DFT results

* Li4BiScO6 [C2]: r2SCAN meta-GGA NN Bi–O separation 2.10 Å, NN Sc–O separation 2.11 Å, NN Li–O separation 2.13 Å